Relaxed structures from a DFT study of these cases:
- Ir in place of one Si atom in the top plane of the Si/Ti-terminated Ti5Si3(0001) surface
- Ir in place of one Si atom 2.6 Å below the Si/Ti-terminated Ti5Si3(0001) surface
- Ir in place of one Si atom 5.1 Å below the Si/Ti-terminated Ti5Si3(0001) surface

They can include metastable forms, forms that only their symmetry keeps from distorting, and reference structures, such as a clean host or a free molecule. Many lattices were held, and may come from another functional. Learned potentials proposed many of the starting structures, and made any amorphous part.

A slab (1 Ir, 17 Si and 28 Ti atoms), relaxed in rev-vdW-DF2 with the first 16 atoms held:
46
Lattice="7.4436 0 0 -3.7218 6.4463 0 0 0 26.3" pbc="T T F"
Si 2.915 0 5.5
Ti 5.585 0 5.5
Ti 0.929 1.609 5.5
Si -1.458 2.524 5.5
Si 2.264 3.922 5.5
Ti -2.793 4.837 5.5
Ti 3.722 2.149 6.776
Ti 0 4.298 6.776
Ti 1.858 0 8.052
Si 4.529 0 8.052
Ti -0.929 1.609 8.052
Si 1.458 2.524 8.052
Si -2.264 3.922 8.052
Ti 2.793 4.837 8.052
Ti 3.722 2.149 9.328
Ti 0 4.298 9.328
Si 2.923 0 10.604
Ti 5.599 -0.001 10.606
Ti 0.923 1.597 10.606
Si -1.461 2.531 10.603
Si 2.26 3.915 10.604
Ti -2.799 4.848 10.608
Ti 3.721 2.148 11.878
Ti 0.001 4.298 11.878
Ti 1.85 0.004 13.149
Ti -0.921 1.595 13.142
Si -2.262 3.919 13.145
Ti 2.794 4.846 13.149
Si 1.462 2.531 13.157
Si 0.799 6.445 13.157
Ti 3.736 2.158 14.455
Ti -0.015 4.29 14.455
Si 2.965 0.012 15.724
Ti 0.917 1.562 15.661
Si -1.45 2.511 15.711
Si 2.229 3.885 15.724
Ti -2.785 4.824 15.707
Ti 1.91 6.434 15.661
Ti 3.797 2.192 17.147
Ti -0.075 4.253 17.147
Ti -0.827 1.432 18.032
Ti 1.829 0.012 18.122
Ti 2.797 4.869 18.122
Si 1.489 2.532 18.215
Ir -2.322 4.021 18.169
Si 0.784 6.423 18.215

A slab (1 Ir, 17 Si and 28 Ti atoms), relaxed in rev-vdW-DF2 with the first 16 atoms held:
46
Lattice="7.4436 0 0 -3.7218 6.4463 0 0 0 26.3" pbc="T T F"
Si 2.915 0 5.5
Ti 5.585 0 5.5
Ti 0.929 1.609 5.5
Si -1.458 2.524 5.5
Si 2.264 3.922 5.5
Ti -2.793 4.837 5.5
Ti 3.722 2.149 6.776
Ti 0 4.298 6.776
Ti 1.858 0 8.052
Si 4.529 0 8.052
Ti -0.929 1.609 8.052
Si 1.458 2.524 8.052
Si -2.264 3.922 8.052
Ti 2.793 4.837 8.052
Ti 3.722 2.149 9.328
Ti 0 4.298 9.328
Si 2.915 0.006 10.594
Ti 5.616 0.018 10.586
Ti 0.899 1.592 10.585
Si 2.259 3.925 10.594
Ti -2.793 4.838 10.633
Si -1.471 2.549 10.694
Ti 3.699 2.148 11.872
Ti 0.013 4.317 11.872
Ti 1.817 0.012 13.164
Si 4.521 0.013 13.156
Ti -0.877 1.52 13.167
Si 1.451 2.538 13.156
Ir -2.231 3.865 13.182
Ti 2.804 4.879 13.164
Ti 3.692 2.153 14.443
Ti 0.013 4.325 14.444
Si -1.48 2.566 15.601
Si 2.944 0.012 15.731
Ti 5.626 0.017 15.712
Ti 0.895 1.584 15.712
Si 2.241 3.903 15.731
Ti -2.811 4.87 15.708
Ti 3.749 2.169 17.159
Ti -0.03 4.285 17.159
Ti 1.882 0.011 18.114
Ti -0.941 1.633 18.055
Ti 2.773 4.823 18.114
Si 4.558 0.004 18.275
Si 1.442 2.503 18.274
Si -2.293 3.974 18.329
